DFT results

amorphous InZnO_x (In/Zn = 1/2), O vacancy (charge +1; the missing O was bonded to 1 In and 3 Zn; nearest metals Zn at 1.9 Å, Zn at 2.5 Å, In at 2.5 Å, Zn at 2.7 Å and Zn at 3.0 Å) | r2SCAN (remark: not checked against measurements; a learned potential made the glass; this form is never the stable one in HSE06) | standard deviation of the whole ESR pattern from In, Ga and H hyperfine splittings: 177.9 mT | standard deviation of the whole ESR pattern from In, Ga and H hyperfine splittings (without the nucleus that adds most): 4.1 mT | participation ratio of the spin (as a share of a cell of about 160 atoms): 0.064
amorphous InGaZnO4 (cooled at 270 K/ps), interstitial H (charge 0; as H on metal; nearest metals Zn at 1.7 Å, Ga at 2.4 Å, Zn at 2.5 Å, Ga at 2.8 Å and In at 3.0 Å) | LAK on r²SCAN geometries (remark: not checked against measurements; a learned potential made the glass; the structure isn't a minimum in HSE06; this form is never the stable one in HSE06) | standard deviation of the whole ESR pattern from In, Ga and H hyperfine splittings: 18.2 mT | standard deviation of the whole ESR pattern from In, Ga and H hyperfine splittings (without the nucleus that adds most): 9.0 mT | participation ratio of the spin (as a share of a cell of about 170 atoms): 0.035
amorphous In-Ga oxide (In:Ga = 1:5), O vacancy (charge +1; the missing O was bonded to 1 In and 2 Ga; nearest metals Ga at 1.5 Å, Ga at 2.0 Å, In at 2.5 Å, Ga at 3.3 Å and Ga at 3.6 Å) | HSE06 on r²SCAN geometries (remark: not checked against measurements; a learned potential made the glass; this form is never the stable one in HSE06) | standard deviation of the whole ESR pattern from In, Ga and H hyperfine splittings: 56.0 mT | standard deviation of the whole ESR pattern from In, Ga and H hyperfine splittings (without the nucleus that adds most): 26.2 mT | participation ratio of the spin (as a share of a cell of about 180 atoms): 0.039
Ga2O3 in the amorphous state, O vacancy (charge +1) | r2SCAN (remark: not checked against measurements; a learned potential made the glass; such forms are almost never the stable ones; some sites may ionize in a larger cell; some sites aren't minima in HSE06) | standard deviation of the whole ESR pattern from In, Ga and H hyperfine splittings (mean over 35 sites): 110.6 mT | standard deviation of the whole ESR pattern from In, Ga and H hyperfine splittings (lowest of 35 sites): 55.1 mT | standard deviation of the whole ESR pattern from In, Ga and H hyperfine splittings (highest of 35 sites): 208.1 mT | scatter (1σ) of the standard deviation of the whole ESR pattern from In, Ga and H hyperfine splittings (over 35 sites): 37.7 mT